Computed values

[r²SCAN] CZr in Fm-3m, no. 225, [110] tensile deformation with full transverse and shear relaxation: volume change (at 1% tensile strain) = 0.6 %, volume change (at 2.5% tensile strain) = 1.5 %, volume change (at 5% tensile strain) = 3.0 %, volume change (at 7.5% tensile strain) = 4.6 %, volume change (at 10% tensile strain) = 6.1 %, volume change (at 12.5% tensile strain) = 7.8 %
[r²SCAN] IrSi in Pnma, no. 62, structure type MnP, lattice parameters b < a < c, [100] tensile test under uniaxial stress conditions: volume change (at 6.2% tensile strain) = 1.5 %, volume change (at 7.5% tensile strain) = 0.3 %
[r²SCAN] Ge3N4 in P63/m, no. 176, β-Si3N4 structure, uniaxial tensile stress along [2-1-10]: volume change (at 1% tensile strain) = 0.4 %, volume change (at 2.5% tensile strain) = 1.0 %, volume change (at 5% tensile strain) = 2.1 %, volume change (at 7.5% tensile strain) = 3.0 %, volume change (at 10% tensile strain) = 4.0 %, volume change (at 12.5% tensile strain) = 5.1 %
[r²SCAN] Mo2C in Pbcn, ζ-Fe2N-type structure, axes a < c < b, in tension along [010], other stresses relaxed (remark: past the first instability in r2SCAN): volume change (at 12.5% tensile strain) = 5.8 %, volume change (at 15% tensile strain) = 6.9 %, volume change (at 17.5% tensile strain) = 7.6 %, volume change (at 20% tensile strain) = 8.3 %
[r²SCAN] NNb in Fm-3m, no. 225, [211] tensile deformation with full transverse and shear relaxation (remark: in r2SCAN the structure is unstable, or nearly so, even before it's strained): volume change (at 1% tensile strain) = 0.2 %, volume change (at 2.5% tensile strain) = 0.6 %, volume change (at 5% tensile strain) = 1.3 %, volume change (at 7.5% tensile strain) = 1.9 %, volume change (at 10% tensile strain) = 2.2 %, volume change (at 12.5% tensile strain) = 2.7 %
[r²SCAN] Pt2Si in I4/mmm, no. 139, [001] tensile deformation with full transverse and shear relaxation: volume change (at 15% tensile strain) = 6.8 %
[r2SCAN+rVV10] S2W in P63/mmc, no. 194, 2H phase, stretched in the [0001] direction, transverse and shear stresses relaxed: volume change (at 1% tensile strain) = 0.9 %, volume change (at 2.5% tensile strain) = 2.4 %, volume change (at 5% tensile strain) = 4.8 %, volume change (at 7.5% tensile strain) = 7.2 %, volume change (at 8.8% tensile strain) = 8.5 %, volume change (at 10% tensile strain) = 9.7 %
[r²SCAN] AsIn in F-43m, no. 216, uniaxial tension along [111] superimposed on a constant hydrostatic pressure of 4 GPa, other stress components relaxed, stress and strain relative to the hydrostatic state: volume change (at 1% tensile strain) = 0.5 %, volume change (at 2.5% tensile strain) = 1.1 %, volume change (at 5% tensile strain) = 2.4 %, volume change (at 7.5% tensile strain) = 3.6 %, volume change (at 10% tensile strain) = 5.0 %, volume change (at 12.5% tensile strain) = 6.5 %
[r²SCAN] W in Im-3m, no. 229, ordered Re-for-W substitution (1 per 16 W sites), charge-neutral W15Re cell with Pm-3m symmetry, uniaxial tensile loading along [100], all other stress components relaxed to zero: volume change (at 1% tensile strain) = 0.4 %, volume change (at 2.5% tensile strain) = 1.1 %, volume change (at 5% tensile strain) = 2.2 %, volume change (at 7.5% tensile strain) = 3.2 %, volume change (at 10% tensile strain) = 4.0 %, volume change (at 12.5% tensile strain) = 4.5 %
[r²SCAN] Nb in Im-3m, no. 229, pure shear stress on the (110) plane in the [001] direction: volume change (at 1.4% shear strain) = 0.0 %, volume change (at 2.4% shear strain) = 0.0 %